Relaxed structures from a DFT study of Tc on Ga's site in GaP (F-43m)

They can include metastable forms and reference structures, such as a clean host or a free molecule. Learned potentials proposed many of the starting structures, and made any amorphous part.

A periodic cell (Ga127P128Tc, charge +1, net moment 1 μB), relaxed in HSE06:
256
Lattice="-10.9302 10.9302 10.9302 10.9302 -10.9302 10.9302 10.9302 10.9302 -10.9302" pbc="T T T"
Ga 10.906 8.188 -8.189
Ga 8.19 10.896 -8.19
P 6.828 6.829 -6.828
P 9.564 9.562 -6.821
P 6.844 12.299 -6.844
Ga 5.461 5.462 -5.461
Ga 10.924 5.465 -5.467
Ga 8.19 8.191 -5.456
Ga 13.656 8.199 -5.464
Ga 5.47 10.925 -5.47
P 6.827 4.097 -4.096
P 12.296 4.102 -4.102
P 4.097 6.83 -4.097
P 9.563 6.83 -4.097
P 6.83 9.564 -4.097
P 4.105 12.296 -4.105
Ga 5.465 2.731 -2.726
Ga 10.929 2.734 -2.734
Ga 16.386 2.739 -2.74
Ga 2.729 5.47 -2.729
Ga 8.195 5.462 -2.73
Ga 13.66 5.468 -2.735
Ga 5.462 8.197 -2.73
Ga 10.928 8.196 -2.729
Ga 2.736 10.929 -2.736
Ga 8.197 10.929 -2.729
Ga 5.468 13.66 -2.735
Ga 2.74 16.386 -2.74
P 6.834 1.367 -1.365
P 12.295 1.367 -1.367
P 17.751 1.368 -1.365
P 4.091 4.095 -1.366
P 9.564 4.099 -1.366
P 15.027 4.101 -1.367
P 1.365 6.836 -1.365
P 6.827 6.829 -1.366
P 12.296 6.831 -1.365
P 4.099 9.565 -1.366
P 9.563 9.563 -1.365
P 1.368 12.294 -1.368
P 6.831 12.296 -1.366
P 4.1 15.025 -1.368
P 1.368 17.751 -1.368
P 1.324 1.339 -1.324
Tc 0 0 0
Ga 5.476 0 0
Ga 10.93 0 0
Ga 16.383 0 0
Ga 2.74 2.742 0.024
Ga 8.201 2.734 0.002
Ga 13.659 2.734 -0.001
Ga 0 5.475 0
Ga 5.463 5.465 0.006
Ga 10.93 5.465 0
Ga 2.733 8.202 0.002
Ga 8.196 8.196 0.001
Ga 0 10.93 0
Ga 5.465 10.93 0
Ga 2.733 13.659 -0.001
Ga 0 16.385 0
Ga 5.463 16.395 -0.006
P -1.325 1.339 1.325
P 1.324 20.521 1.325
P 6.834 -1.367 1.366
P 12.295 -1.367 1.368
P 4.108 1.368 1.366
P 9.565 1.367 1.368
P 15.025 1.367 1.366
P 1.368 4.109 1.369
P 6.833 4.101 1.368
P 12.296 4.099 1.367
P -1.366 6.836 1.366
P 4.1 6.835 1.368
P 9.564 6.831 1.366
P 1.368 9.566 1.369
P 6.831 9.564 1.366
P -1.369 12.294 1.369
P 4.099 12.296 1.367
P 1.365 15.024 1.366
P -1.369 17.751 1.369
P 4.091 17.765 1.366
Ga 10.929 -2.734 2.735
Ga 16.386 -2.739 2.74
Ga 2.739 0.034 2.74
Ga 8.2 0.001 2.733
Ga 13.659 -0.001 2.733
Ga 0.024 2.742 2.741
Ga 5.473 2.739 2.74
Ga 10.931 2.734 2.735
Ga 16.394 2.731 2.727
Ga -2.73 5.47 2.729
Ga 2.74 5.474 2.74
Ga 8.2 5.468 2.735
Ga 13.665 5.462 2.73
Ga 0.001 8.202 2.734
Ga 5.468 8.201 2.736
Ga 10.931 8.196 2.73
Ga -2.736 10.929 2.736
Ga 2.736 10.931 2.736
Ga 8.197 10.931 2.73
Ga -0.002 13.659 2.734
Ga 5.462 13.664 2.73
Ga -2.74 16.386 2.74
Ga 2.729 16.391 2.729
P 6.827 -4.097 4.097
P 12.296 -4.102 4.103
P 4.086 -1.369 4.086
P 9.564 -1.366 4.099
P 15.027 -1.366 4.1
P 1.365 1.368 4.109
P 6.833 1.366 4.1
P 12.296 1.366 4.099
P -1.367 4.095 4.092
P 4.101 4.101 4.102
P 9.564 4.102 4.103
P 15.032 4.097 4.097
P -4.098 6.83 4.097
P 1.368 6.835 4.101
P 6.834 6.834 4.103
P 12.297 6.83 4.097
P -1.367 9.565 4.099
P 4.105 9.565 4.106
P 9.564 9.563 4.096
P -4.106 12.296 4.106
P 1.366 12.296 4.099
P 6.83 12.297 4.097
P -1.368 15.025 4.101
P 4.097 15.03 4.097
P 1.366 17.765 4.092
Ga 5.461 -5.462 5.462
Ga 10.924 -5.465 5.467
Ga 8.194 -2.73 5.462
Ga 13.66 -2.733 5.468
Ga 0 0 5.477
Ga 5.459 0.005 5.46
Ga 10.93 0 5.465
Ga -2.727 2.731 5.466
Ga 2.739 2.739 5.474
Ga 8.2 2.733 5.468
Ga 13.665 2.73 5.462
Ga -5.462 5.462 5.462
Ga 0.005 5.465 5.463
Ga 5.468 5.468 5.469
Ga 10.936 5.465 5.467
Ga -2.731 8.197 5.463
Ga 2.735 8.201 5.469
Ga 8.203 8.199 5.465
Ga -5.471 10.925 5.471
Ga 0 10.93 5.466
Ga 5.47 10.935 5.471
Ga -2.736 13.66 5.469
Ga 2.73 13.664 5.463
P 6.828 -6.829 6.829
P 12.296 -6.835 6.839
P 4.096 -4.097 6.828
P 9.562 -4.095 6.83
P 1.365 -1.367 6.835
P 6.825 -1.365 6.825
P 12.296 -1.365 6.831
P -1.366 1.367 6.835
P 4.099 1.366 6.834
P 9.564 1.365 6.831
P -4.097 4.097 6.828
P 1.367 4.101 6.834
P 6.833 4.1 6.833
P 12.298 4.095 6.83
P -6.829 6.829 6.829
P -1.366 6.829 6.828
P 4.102 6.834 6.834
P 9.564 6.835 6.839
P -4.097 9.564 6.831
P 1.365 9.564 6.832
P 6.844 9.561 6.845
P 12.295 9.562 6.821
P -6.845 12.3 6.845
P -1.366 12.296 6.832
P 4.096 12.297 6.831
Ga 10.906 -8.188 8.19
Ga 8.19 -5.456 8.191
Ga 5.461 -2.73 8.195
Ga 10.928 -2.729 8.197
Ga 2.732 0.001 8.201
Ga 8.194 0.001 8.194
Ga 0.001 2.734 8.201
Ga 5.467 2.733 8.2
Ga 10.932 2.729 8.197
Ga -2.73 5.462 8.196
Ga 2.735 5.468 8.201
Ga 8.201 5.46 8.201
Ga -5.457 8.191 8.191
Ga 0 8.196 8.196
Ga 5.464 8.199 8.204
Ga 10.954 8.188 8.19
Ga -8.191 10.896 8.191
Ga -2.73 10.929 8.198
Ga 2.729 10.931 8.198
Ga 8.19 10.964 8.191
P 9.561 -6.821 9.562
P 6.829 -4.095 9.562
P 4.098 -1.366 9.565
P 9.562 -1.364 9.562
P 1.367 1.367 9.565
P 6.831 1.365 9.564
P -1.367 4.099 9.565
P 4.102 4.102 9.565
P 9.564 4.094 9.565
P -4.097 6.83 9.563
P 1.365 6.831 9.564
P 6.838 6.835 9.564
P -6.822 9.562 9.565
P -1.366 9.563 9.563
P 4.095 9.563 9.565
P 9.605 9.591 9.606
Ga 8.189 -8.188 10.906
Ga 5.467 -5.465 10.925
Ga 2.734 -2.734 10.93
Ga 8.196 -2.729 10.929
Ga 0 0 10.931
Ga 5.464 0 10.93
Ga -2.735 2.734 10.93
Ga 2.734 2.734 10.931
Ga 8.196 2.729 10.932
Ga 0 5.465 10.93
Ga 5.467 5.465 10.936
Ga -8.19 8.188 10.906
Ga -2.73 8.196 10.929
Ga 2.729 8.196 10.932
Ga 8.189 8.188 10.955
P 6.838 -6.835 12.297
P 4.102 -4.102 12.296
P 1.367 -1.367 12.296
P 6.831 -1.365 12.297
P -1.368 1.367 12.296
P 4.098 1.366 12.296
P -4.103 4.102 12.296
P 1.366 4.099 12.296
P 6.829 4.095 12.299
P -1.366 6.831 12.297
P 4.096 6.83 12.298
P 6.821 9.562 12.296
Ga 5.467 -2.733 13.661
Ga 2.732 -0.001 13.66
Ga -0.002 2.734 13.66
Ga 5.461 2.73 13.666
Ga -2.735 5.468 13.66
Ga 2.73 5.462 13.665
Ga -5.465 8.199 13.657
P 4.099 -1.366 15.027
P 1.365 1.367 15.026
P -1.368 4.101 15.027
P 4.096 4.097 15.033
Ga 2.739 -2.739 16.387
Ga 0 0 16.384
Ga -2.74 2.739 16.387
Ga 2.726 2.731 16.395
P -1.366 1.368 17.752

A periodic cell (Ga127P128Tc), relaxed in HSE06:
256
Lattice="-10.9302 10.9302 10.9302 10.9302 -10.9302 10.9302 10.9302 10.9302 -10.9302" pbc="T T T"
Ga 10.924 8.204 -8.204
Ga 8.203 10.925 -8.204
P 6.83 6.831 -6.831
P 12.295 6.837 -6.837
P 9.563 9.563 -6.829
P 6.837 12.295 -6.837
Ga 5.464 5.464 -5.464
Ga 10.928 5.468 -5.468
Ga 8.197 8.197 -5.464
Ga 5.468 10.928 -5.468
P 6.829 4.098 -4.098
P 12.296 4.101 -4.101
P 4.097 6.83 -4.098
P 9.563 6.831 -4.098
P 6.831 9.563 -4.098
P 4.101 12.296 -4.101
Ga 5.463 2.731 -2.731
Ga 10.93 2.734 -2.734
Ga 16.394 2.733 -2.733
Ga 2.731 5.464 -2.731
Ga 8.196 5.464 -2.732
Ga 13.662 5.466 -2.733
Ga 5.464 8.197 -2.732
Ga 10.93 8.198 -2.732
Ga 2.733 10.93 -2.734
Ga 8.197 10.93 -2.732
Ga 5.466 13.662 -2.733
Ga 2.733 16.395 -2.733
P 6.831 1.366 -1.366
P 12.296 1.367 -1.367
P 17.759 1.367 -1.367
P 4.093 4.093 -1.365
P 9.564 4.099 -1.366
P 15.028 4.099 -1.367
P 1.365 6.831 -1.366
P 6.828 6.829 -1.366
P 12.296 6.831 -1.366
P 4.098 9.564 -1.366
P 9.563 9.563 -1.366
P 1.367 12.296 -1.367
P 6.831 12.296 -1.366
P 4.099 15.028 -1.367
P 1.367 17.759 -1.367
P 1.327 1.327 -1.327
Tc 0 0 0
Ga 5.464 0 0
Ga 10.93 0 0
Ga 16.396 0 0
Ga 2.726 2.726 0.006
Ga 8.197 2.733 0
Ga 13.662 2.733 0
Ga 0 5.464 0
Ga 5.462 5.462 0.002
Ga 10.93 5.465 0
Ga 2.732 8.197 0
Ga 8.196 8.196 0
Ga 0 10.93 0
Ga 5.465 10.93 0
Ga 2.732 13.663 0
Ga 0 16.396 0
P 1.327 -1.327 1.327
P -1.328 1.327 1.327
P 6.831 -1.366 1.366
P 12.296 -1.367 1.367
P 17.759 -1.367 1.368
P 4.101 1.367 1.368
P 9.564 1.367 1.367
P 15.029 1.366 1.366
P 1.367 4.101 1.368
P 6.832 4.099 1.367
P 12.296 4.099 1.366
P -1.366 6.831 1.366
P 4.099 6.832 1.367
P 9.564 6.831 1.366
P 1.366 9.564 1.367
P 6.831 9.564 1.366
P -1.367 12.296 1.367
P 4.098 12.296 1.366
P 1.365 15.029 1.366
P -1.368 17.759 1.368
Ga 5.463 -2.731 2.731
Ga 10.93 -2.734 2.734
Ga 16.394 -2.733 2.733
Ga 2.726 0.005 2.727
Ga 8.197 0 2.733
Ga 13.662 0 2.733
Ga 0.005 2.726 2.727
Ga 5.465 2.733 2.733
Ga 10.93 2.734 2.734
Ga 16.396 2.731 2.731
Ga -2.731 5.464 2.731
Ga 2.733 5.466 2.734
Ga 8.198 5.466 2.734
Ga 13.663 5.464 2.732
Ga 0 8.198 2.733
Ga 5.466 8.198 2.734
Ga 10.93 8.198 2.733
Ga -2.734 10.93 2.734
Ga 2.733 10.93 2.734
Ga 8.197 10.93 2.733
Ga -0.001 13.663 2.733
Ga 5.464 13.664 2.732
Ga -2.734 16.395 2.733
Ga 2.731 16.397 2.731
P 6.829 -4.098 4.098
P 12.296 -4.101 4.102
P 4.093 -1.365 4.093
P 9.564 -1.366 4.099
P 15.028 -1.367 4.099
P 1.367 1.367 4.101
P 6.832 1.367 4.099
P 12.296 1.366 4.099
P -1.366 4.093 4.093
P 4.099 4.099 4.1
P 9.564 4.101 4.102
P 15.03 4.098 4.098
P -4.098 6.83 4.098
P 1.367 6.832 4.099
P 6.832 6.832 4.101
P 12.297 6.831 4.098
P -1.367 9.564 4.099
P 4.101 9.564 4.102
P 9.564 9.564 4.099
P -4.102 12.296 4.102
P 1.366 12.296 4.099
P 6.831 12.297 4.098
P -1.368 15.028 4.099
P 4.097 15.031 4.098
Ga 5.464 -5.465 5.465
Ga 10.928 -5.468 5.468
Ga 2.731 -2.731 5.464
Ga 8.196 -2.732 5.464
Ga 13.662 -2.733 5.466
Ga 0 0 5.465
Ga 5.462 0.002 5.462
Ga 10.93 0 5.465
Ga -2.731 2.731 5.464
Ga 2.733 2.733 5.466
Ga 8.198 2.733 5.466
Ga 13.663 2.732 5.464
Ga -5.465 5.464 5.465
Ga 0.001 5.462 5.462
Ga 5.465 5.466 5.466
Ga 10.932 5.468 5.469
Ga -2.733 8.197 5.464
Ga 2.733 8.198 5.466
Ga 8.199 8.199 5.467
Ga -5.469 10.928 5.468
Ga 0 10.93 5.465
Ga 5.468 10.932 5.468
Ga -2.734 13.662 5.466
Ga 2.732 13.664 5.464
P 6.83 -6.831 6.831
P 12.295 -6.837 6.837
P 4.097 -4.098 6.83
P 9.563 -4.098 6.831
P 1.365 -1.366 6.832
P 6.828 -1.366 6.829
P 12.296 -1.366 6.832
P -1.366 1.366 6.832
P 4.099 1.367 6.832
P 9.564 1.366 6.832
P -4.098 4.098 6.83
P 1.367 4.099 6.832
P 6.832 4.101 6.833
P 12.297 4.098 6.831
P -6.831 6.831 6.831
P -1.366 6.829 6.829
P 4.1 6.832 6.833
P 9.565 6.837 6.837
P -4.099 9.563 6.831
P 1.366 9.564 6.832
P 6.837 9.565 6.837
P -6.837 12.295 6.837
P -1.367 12.296 6.832
P 4.098 12.297 6.831
Ga 10.924 -8.204 8.204
Ga 8.197 -5.465 8.197
Ga 5.464 -2.732 8.197
Ga 10.93 -2.733 8.198
Ga 2.732 0 8.198
Ga 8.196 0 8.197
Ga 0 2.733 8.198
Ga 5.466 2.733 8.198
Ga 10.93 2.733 8.198
Ga -2.733 5.464 8.197
Ga 2.733 5.466 8.198
Ga 8.199 5.467 8.199
Ga -5.465 8.197 8.197
Ga 0 8.196 8.197
Ga 5.466 8.199 8.2
Ga 10.935 8.204 8.204
Ga -8.204 10.925 8.204
Ga -2.733 10.93 8.198
Ga 2.732 10.93 8.198
Ga 8.203 10.936 8.204
P 9.563 -6.829 9.563
P 6.831 -4.098 9.563
P 4.098 -1.366 9.564
P 9.563 -1.366 9.564
P 1.367 1.367 9.564
P 6.831 1.366 9.564
P -1.367 4.099 9.564
P 4.101 4.101 9.565
P 9.564 4.099 9.565
P -4.099 6.831 9.563
P 1.366 6.831 9.564
P 6.837 6.837 9.565
P -6.83 9.563 9.563
P -1.367 9.563 9.564
P 4.098 9.564 9.565
P 9.603 9.603 9.603
Ga 8.203 -8.204 10.925
Ga 5.468 -5.468 10.929
Ga 2.733 -2.734 10.93
Ga 8.197 -2.733 10.93
Ga 0 0 10.93
Ga 5.465 0 10.93
Ga -2.734 2.734 10.93
Ga 2.733 2.734 10.931
Ga 8.197 2.733 10.931
Ga -5.469 5.468 10.929
Ga 0 5.465 10.93
Ga 5.468 5.468 10.932
Ga -8.204 8.204 10.925
Ga -2.733 8.198 10.93
Ga 2.732 8.198 10.931
Ga 8.203 8.204 10.936
P 6.837 -6.837 12.296
P 4.101 -4.101 12.296
P 1.367 -1.367 12.297
P 6.831 -1.366 12.297
P -1.367 1.367 12.297
P 4.098 1.366 12.297
P -4.102 4.101 12.296
P 1.366 4.099 12.297
P 6.831 4.098 12.298
P -6.837 6.837 12.296
P -1.367 6.831 12.297
P 4.098 6.831 12.298
Ga 5.466 -2.733 13.663
Ga 2.732 0 13.663
Ga -0.001 2.732 13.663
Ga 5.464 2.732 13.664
Ga -2.734 5.466 13.663
Ga 2.732 5.464 13.664
P 4.099 -1.367 15.029
P 1.365 1.366 15.029
P -1.368 4.099 15.029
P 4.097 4.098 15.031
Ga 2.733 -2.733 16.395
Ga 0 0 16.396
Ga -2.734 2.733 16.395
Ga 2.731 2.731 16.397
P 1.367 -1.367 17.76
P -1.368 1.367 17.76

A periodic cell (Ga127P128Tc, charge -1, net moment 1 μB), relaxed in HSE06:
256
Lattice="-10.9302 10.9302 10.9302 10.9302 -10.9302 10.9302 10.9302 10.9302 -10.9302" pbc="T T T"
P 12.196 9.612 -9.612
P 9.604 12.195 -9.606
Ga 10.938 8.208 -8.207
Ga 8.201 10.939 -8.202
P 6.832 6.833 -6.833
P 12.294 6.827 -6.826
P 9.559 9.56 -6.832
P 6.823 12.295 -6.823
Ga 5.468 5.468 -5.468
Ga 10.934 5.463 -5.463
Ga 8.201 8.201 -5.467
Ga 13.662 8.195 -5.47
Ga 5.461 10.934 -5.461
Ga 10.927 10.928 -5.477
Ga 8.194 13.662 -5.469
P 6.837 4.102 -4.102
P 12.297 4.095 -4.095
P 4.102 6.837 -4.102
P 9.566 6.831 -4.098
P 6.831 9.566 -4.098
P 4.093 12.298 -4.093
Ga 5.468 2.738 -2.738
Ga 10.931 2.73 -2.73
Ga 16.403 2.725 -2.725
Ga 2.737 5.468 -2.737
Ga 8.201 5.468 -2.733
Ga 13.665 5.463 -2.731
Ga 5.467 8.201 -2.733
Ga 10.933 8.199 -2.735
Ga 2.729 10.931 -2.729
Ga 8.198 10.933 -2.735
Ga 5.463 13.666 -2.731
Ga 2.725 16.405 -2.725
P 6.83 1.367 -1.367
P 12.298 1.365 -1.365
P 17.767 1.364 -1.364
P 4.12 4.119 -1.371
P 9.564 4.098 -1.365
P 15.031 4.097 -1.366
P 1.366 6.829 -1.367
P 6.84 6.84 -1.367
P 12.297 6.831 -1.366
P 4.098 9.564 -1.364
P 9.567 9.567 -1.367
P 1.365 12.298 -1.365
P 6.831 12.297 -1.366
P 4.096 15.032 -1.365
P 1.364 17.769 -1.364
Ga 5.454 0.002 -0.002
Ga 10.929 0.001 -0.001
Ga 16.406 -0.003 0.003
Ga 2.747 2.745 -0.019
Ga 8.194 2.733 0
Ga 13.666 2.732 0.002
Ga 19.159 2.694 0.021
Ga 0.002 5.452 -0.002
Ga 5.476 5.476 -0.002
Ga 10.93 5.465 0.001
Ga 2.732 8.194 0
Ga 8.203 8.203 0.001
Ga 0.001 10.929 -0.001
Ga 5.465 10.93 0.001
Ga 2.731 13.666 0.003
Ga -0.003 16.408 0.003
Ga 2.695 19.162 0.02
P 6.826 -1.365 1.365
P 12.297 -1.363 1.364
P 17.761 -1.371 1.371
P 4.09 1.366 1.363
P 9.562 1.367 1.368
P 15.032 1.366 1.366
P 1.366 4.087 1.362
P 6.83 4.1 1.368
P 12.296 4.099 1.368
P 17.773 4.085 1.364
P -1.365 6.826 1.365
P 4.099 6.83 1.368
P 9.564 6.832 1.369
P 1.367 9.562 1.367
P 6.832 9.564 1.369
P -1.363 12.298 1.363
P 4.099 12.297 1.368
P 1.366 15.033 1.366
P -1.371 17.763 1.371
Ga 5.457 -2.732 2.732
Ga 10.929 -2.728 2.728
Ga 16.397 -2.729 2.729
Ga 2.695 -0.02 2.699
Ga 8.193 -0.001 2.732
Ga 13.665 0.003 2.732
Ga -0.021 2.693 2.699
Ga 5.456 2.726 2.726
Ga 10.928 2.735 2.735
Ga 16.399 2.732 2.736
Ga -2.732 5.456 2.732
Ga 2.725 5.454 2.726
Ga 8.196 5.465 2.735
Ga 13.661 5.467 2.736
Ga -0.001 8.192 2.731
Ga 5.464 8.196 2.735
Ga 10.929 8.199 2.738
Ga -2.727 10.929 2.727
Ga 2.734 10.929 2.735
Ga 8.199 10.929 2.738
Ga 0.002 13.666 2.731
Ga 5.466 13.662 2.736
Ga -2.729 16.398 2.729
Ga 2.732 16.4 2.735
P 6.828 -4.098 4.098
P 12.297 -4.091 4.091
P 4.085 -1.363 4.087
P 9.562 -1.366 4.098
P 15.028 -1.365 4.1
P 1.364 1.364 4.093
P 6.828 1.366 4.097
P 12.296 1.367 4.1
P -1.364 4.084 4.087
P 4.096 4.096 4.097
P 9.564 4.103 4.104
P 15.028 4.1 4.1
P -4.098 6.828 4.098
P 1.366 6.827 4.097
P 6.832 6.832 4.102
P 12.296 6.833 4.103
P -1.366 9.562 4.098
P 4.102 9.564 4.104
P 9.565 9.566 4.104
P -4.09 12.297 4.09
P 1.367 12.296 4.099
P 6.833 12.297 4.103
P -1.365 15.029 4.099
P 4.099 15.029 4.099
Ga 5.467 -5.468 5.468
Ga 10.932 -5.455 5.455
Ga 8.196 -2.734 5.466
Ga 13.663 -2.729 5.463
Ga 5.455 -0.003 5.456
Ga 10.929 0 5.465
Ga 2.725 2.725 5.456
Ga 8.194 2.732 5.464
Ga 13.661 2.736 5.467
Ga -5.468 5.468 5.468
Ga -0.003 5.454 5.456
Ga 5.462 5.462 5.463
Ga 10.927 5.475 5.476
Ga -2.734 8.195 5.465
Ga 2.731 8.194 5.464
Ga 8.198 8.199 5.474
Ga -5.454 10.932 5.454
Ga 0 10.929 5.465
Ga 5.474 10.927 5.475
Ga -2.729 13.664 5.463
Ga 2.735 13.661 5.467
P 6.833 -6.834 6.834
P 12.302 -6.813 6.812
P 4.099 -4.099 6.831
P 9.562 -4.101 6.831
P 1.366 -1.366 6.828
P 6.826 -1.366 6.828
P 12.295 -1.366 6.833
P -1.366 1.366 6.828
P 4.097 1.366 6.829
P 9.563 1.367 6.832
P -4.1 4.1 6.832
P 1.366 4.096 6.829
P 6.831 4.099 6.831
P 12.296 4.102 6.834
P -6.834 6.833 6.834
P -1.366 6.826 6.828
P 4.098 6.831 6.831
P 9.567 6.844 6.846
P -4.1 9.562 6.831
P 1.366 9.563 6.831
P 6.843 9.567 6.845
P -6.81 12.302 6.81
P -1.366 12.295 6.832
P 4.101 12.296 6.833
Ga 10.95 -8.187 8.186
Ga 8.204 -5.476 8.205
Ga 5.466 -2.736 8.199
Ga 10.93 -2.736 8.198
Ga 2.731 -0.002 8.194
Ga 8.195 -0.002 8.196
Ga -0.002 2.731 8.195
Ga 5.463 2.731 8.195
Ga 10.928 2.736 8.199
Ga -2.736 5.466 8.199
Ga 2.731 5.463 8.195
Ga 8.195 5.47 8.199
Ga -5.474 8.204 8.205
Ga -0.002 8.195 8.196
Ga 5.469 8.195 8.199
Ga 10.91 8.232 8.237
Ga -8.182 10.948 8.183
Ga -2.736 10.93 8.197
Ga 2.735 10.928 8.199
Ga 8.229 10.91 8.236
P -9.516 12.337 9.521
P 9.567 -6.843 9.565
P 6.833 -4.103 9.564
P 4.099 -1.368 9.564
P 9.563 -1.368 9.563
P 1.365 1.365 9.563
P 6.831 1.366 9.563
P -1.368 4.099 9.564
P 4.094 4.094 9.563
P 9.564 4.102 9.564
P -4.102 6.833 9.564
P 1.366 6.831 9.563
P 6.824 6.825 9.566
P -6.84 9.567 9.564
P -1.368 9.563 9.563
P 4.101 9.564 9.564
P 9.607 9.609 9.665
Tc 10.988 -10.866 10.868
Ga 5.474 -5.476 10.933
Ga 2.734 -2.735 10.932
Ga 8.199 -2.738 10.931
Ga 0.001 0.001 10.932
Ga 5.465 -0.001 10.93
Ga -2.735 2.735 10.932
Ga 2.73 2.73 10.93
Ga 8.198 2.735 10.928
Ga -5.476 5.474 10.934
Ga -0.001 5.465 10.93
Ga 5.462 5.462 10.926
Ga -2.737 8.199 10.931
Ga 2.735 8.199 10.928
Ga 8.203 8.205 10.922
P 4.102 -4.104 12.296
P 1.367 -1.367 12.298
P 6.832 -1.369 12.296
P -1.368 1.367 12.298
P 4.098 1.365 12.297
P -4.104 4.103 12.296
P 1.365 4.098 12.297
P 6.831 4.099 12.295
P -6.846 6.844 12.293
P -1.368 6.832 12.296
P 4.098 6.831 12.295
Ga 5.464 -2.735 13.664
Ga 2.733 0 13.666
Ga 0 2.732 13.667
Ga 5.467 2.734 13.659
Ga -2.735 5.464 13.664
Ga 2.733 5.467 13.659
P 4.099 -1.368 15.03
P 1.367 1.367 15.031
P -1.368 4.099 15.031
P 4.102 4.102 15.024
Ga 2.725 -2.726 16.406
Ga 0.002 0.002 16.408
Ga -2.726 2.725 16.406
Ga 2.738 2.737 16.393
P 1.366 -1.362 17.772
P -1.363 1.366 17.772
